Simulation summary

Within hybrid DFT (HSE06), MgGa2Te4 (I-4) is found to have a calculated widest gap in the density of states around EF of 2.211 eV and a calculated occupied-unoccupied gap of 2.211 eV.

Within DFT (r2SCAN), Sn(Cr) in Cr4MnS8Zn (I-4m2, no. 119) (1 in 8) (remark: doubtful: the moment doesn't fit the electron count, so bands are partly filled on this k-mesh) is found to have a calculated widest gap in the density of states around EF of 0.595 eV and a calculated occupied-unoccupied gap of 0.000 eV.